First-principles data

Calculations on N migration by the interstitial mechanism in RuO2 in P42/mnm (at rest N takes a site of O and pushes that atom out) with r2SCAN + harmonic transition-state theory (remark: not checked against measurements; run without spin, though r2SCAN would give the crystal moments; most of the impurity would be trapped at vacancies, so a measured diffusivity would be lower) yield a log10 of the diffusivity in m²/s (100 °C) of -24.9, a log10 of the diffusivity in m²/s (400 °C) of -16.7, a log10 of the diffusivity in m²/s (800 °C) of -12.9, an activation energy of diffusion (Arrhenius slope at 400 °C) of 1.37 eV and a log10 of the diffusion prefactor D0 in m²/s (400 °C) of -6.5.